First-principles data

* wurtzite GaN (space group P63mc), B on Ga's site next to a vacancy of N, net spin 1 μB at charge +2 and 0 μB at charge +1, in a metastable form at charge +1: HISS (remark: one charge is never the lowest (negative U); such values missed their lab check) vertical emission energy if radiative (electron capture at charge +2) 1.78 eV, vertical photoionization energy (electron release from charge +1) 3.96 eV, vertical emission energy if radiative (hole capture at charge +1) 0.10 eV, vertical photoionization energy (hole release from charge +2) 2.28 eV
* cuprite Cu2O, Zn atom occupying a Cu lattice site (Zn_Cu), μ_tot(q = +1) = 0 μB, μ_tot(q = 0) = 1 μB: HISS (remark: such values missed their lab check) vertical emission energy if radiative (electron capture at charge +1) 0.52 eV, vertical photoionization energy (electron release from charge 0) 1.41 eV, vertical emission energy if radiative (hole capture at charge 0) 1.45 eV, vertical photoionization energy (hole release from charge +1) 2.33 eV
* beta-Ga2O3, Ca atom occupying a Ga lattice site next to a vacant O site (Ca_Ga–Va_O), mean bond lengths 1.91 Å to the 3 Ga neighbours of the O site and 2.00 Å to the 6 O neighbours of the Ga site, net magnetization 0 μB at charge +1 and 1 μB at charge 0: HSE06 (remark: one charge is never the lowest (negative U); the host also self-traps holes; such energies were too low in their lab check) vertical emission energy if radiative (hole capture at charge 0) 1.45 eV
* periclase (MgO), interstitial O (O_i), μ_tot(q = +1) = 1 μB, μ_tot(q = 0) = 0 μB: r2SCAN (remark: such energies were too low in their lab check) vertical emission energy if radiative (electron capture at charge +1) 4.66 eV, vertical photoionization energy (hole release from charge +1) 1.04 eV
* diamond (C), substitutional N impurity next to a monovacancy (N_C–Va_C), μ_tot(q = +1) = 0 μB, μ_tot(q = 0) = 1 μB: DD-r2SCAN (remark: may be a broken-symmetry spin state; such values missed their lab check) vertical emission energy if radiative (electron capture at charge +1) 4.74 eV, vertical photoionization energy (electron release from charge 0) 4.97 eV, vertical emission energy if radiative (hole capture at charge 0) 0.61 eV, vertical photoionization energy (hole release from charge +1) 0.85 eV
* monoclinic HfO2 (space group P21/c, #14), W atom occupying a Hf lattice site next to H at an interstitial site (W_Hf–H_i), total magnetic moment 1 μB for q = +2 and 2 μB for q = +1, metastable configuration at q = +1: r2SCAN (remark: the spin is unsure; the pair isn't bound at some charges; such energies were too low in their lab check) vertical emission energy if radiative (electron capture at charge +2) 1.07 eV, vertical photoionization energy (electron release from charge +1) 2.88 eV
* rhombohedral LaAlO3 (space group R-3c), Bi on Al's site, net spin 0 μB at charge +2 and 1 μB at charge +1: r2SCAN (remark: one charge is never the lowest (negative U); such energies were too low in their lab check) vertical emission energy if radiative (electron capture at charge +2) 0.79 eV, vertical photoionization energy (electron release from charge +1) 3.28 eV, vertical emission energy if radiative (hole capture at charge +1) 1.11 eV, vertical photoionization energy (hole release from charge +2) 3.60 eV
* bixbyite Y2O3, vanadium atom occupying an Y lattice site, Y site, CN = 6 (O), d_avg = 2.28 Å, M = 1 μB (q = +3), 0 μB (q = +2): HISS (remark: such values missed their lab check) vertical emission energy if radiative (electron capture at charge +3) 4.13 eV
* zinc-blende GaAs, C atom occupying an As lattice site next to a vacant Ga site (C_As–Va_Ga), μ_tot(q = -2) = 2 μB, μ_tot(q = -3) = 1 μB: HSE06 (remark: the pair isn't bound at some charges; such energies were too low in their lab check) vertical emission energy if radiative (electron capture at charge -2) 0.46 eV, vertical photoionization energy (electron release from charge -3) 0.82 eV, vertical emission energy if radiative (hole capture at charge -3) 0.53 eV, vertical photoionization energy (hole release from charge -2) 0.89 eV
* InGaZnO4 (space group P2/m, #10), Sn atom occupying an In lattice site next to a Zn antisite on the Ga site (Sn_In–Zn_Ga), cation-ordered model, 6-fold O-coordinated In site, mean neighbour distance 2.19 Å, spin moment 1 μB at charge +1 and 0 μB at charge 0: r2SCAN (remark: one charge would lose its carrier to a band; such energies were too low in their lab check) vertical emission energy if radiative (electron capture at charge +1) 1.47 eV, vertical photoionization energy (hole release from charge +1) 0.32 eV
* wurtzite AlN (space group P63mc, #186), W atom occupying an Al lattice site (W_Al), μ_tot(q = 0) = 3 μB, μ_tot(q = -1) = 4 μB: HISS (remark: the spin is unsure; such values missed their lab check) vertical emission energy if radiative (electron capture at charge 0) 0.82 eV, vertical photoionization energy (electron release from charge -1) 2.51 eV, vertical emission energy if radiative (hole capture at charge -1) 4.11 eV, vertical photoionization energy (hole release from charge 0) 5.80 eV
* quartz (SiO2) (space group P3221, #154), Al atom occupying a Si lattice site next to a vacant O site (Al_Si–Va_O), μ_tot(q = 0) = 1 μB, μ_tot(q = -1) = 0 μB: DD-r2SCAN (remark: one charge is never the lowest (negative U); such values missed their lab check) vertical emission energy if radiative (electron capture at charge 0) 2.80 eV, vertical photoionization energy (electron release from charge -1) 7.08 eV, vertical emission energy if radiative (hole capture at charge -1) 3.50 eV, vertical photoionization energy (hole release from charge 0) 7.78 eV
* monoclinic ZrO2 (space group P21/c, #14), C at an interstitial site (C_i), total magnetic moment 0 μB for q = 0 and 1 μB for q = -1, metastable configuration at q = 0: HISS (remark: one charge is never the lowest (negative U); a lower electronic state was found; such values missed their lab check) vertical emission energy if radiative (electron capture at charge 0) 0.34 eV, vertical photoionization energy (electron release from charge -1) 3.46 eV
* diamond-cubic Ge (space group Fd-3m), C on Ge's site next to N on Ge's site, net spin 0 μB at charge -1 and 1 μB at charge -2, in a metastable form at charge -1: r2SCAN (remark: it has rearranged away from the named sites; one charge is never the lowest (negative U); depends on the cell's size; such energies were too low in their lab check) vertical emission energy if radiative (electron capture at charge -1) 0.15 eV, vertical photoionization energy (electron release from charge -2) 0.20 eV, vertical emission energy if radiative (hole capture at charge -2) 0.24 eV, vertical photoionization energy (hole release from charge -1) 0.30 eV
* ordered Hf0.5Zr0.5O2 (space group Pc, #7), Rh atom occupying a Hf lattice site (Rh_Hf), μ_tot(q = 0) = 1 μB, μ_tot(q = -1) = 0 μB: HSE06 (remark: the host also self-traps holes; such energies were too low in their lab check) vertical emission energy if radiative (hole capture at charge -1) 1.03 eV, vertical photoionization energy (hole release from charge 0) 2.84 eV
* A-type La2O3, Ni atom occupying a La lattice site (Ni_La), total magnetic moment 2 μB for q = -1 and 1 μB for q = -2, metastable configuration at q = -2: HISS (remark: it has rearranged away from the named sites; the host also self-traps holes; such values missed their lab check) vertical emission energy if radiative (hole capture at charge -2) 2.67 eV
* β-Si3N4, Al atom occupying a Si lattice site next to a C atom occupying a Si lattice site (Al_Si–C_Si), total magnetic moment 1 μB for q = 0 and 0 μB for q = -1, metastable configuration at q = -1: r2SCAN (remark: such energies were too low in their lab check) vertical emission energy if radiative (electron capture at charge 0) 2.97 eV, vertical photoionization energy (electron release from charge -1) 4.60 eV, vertical emission energy if radiative (hole capture at charge -1) 0.38 eV, vertical photoionization energy (hole release from charge 0) 2.02 eV
* c-In2O3, Tc atom occupying an In lattice site (Tc_In), In site type: 6 × O at mean 2.19 Å, spin polarization 2 μB at q = +2 and 3 μB at q = +1, metastable minimum used for q = +1: DD-r2SCAN (remark: the host also self-traps holes; such values missed their lab check) vertical emission energy if radiative (hole capture at charge +1) 0.76 eV, vertical photoionization energy (hole release from charge +2) 3.16 eV
* α-Al2O3, Re atom occupying an Al lattice site (Re_Al), μ_tot(q = +2) = 2 μB, μ_tot(q = +1) = 3 μB: HISS (remark: such values missed their lab check) vertical emission energy if radiative (electron capture at charge +2) 5.79 eV, vertical photoionization energy (electron release from charge +1) 8.26 eV, vertical emission energy if radiative (hole capture at charge +1) 1.19 eV, vertical photoionization energy (hole release from charge +2) 3.65 eV